formula, space group, observed, theory, result
galena (PbS), No. 225, "density 7.5 g/cm³ (cubic), cohesive energy 137 kcal/mol", DFT (r2SCAN), density 7.45 g/cm³; energy above competing phases -367 meV/atom; cohesive energy 3.55 eV/atom
tetragonal YOBr, No. 129, -, hybrid DFT (HSE06), calculated least direct gap 5.78 eV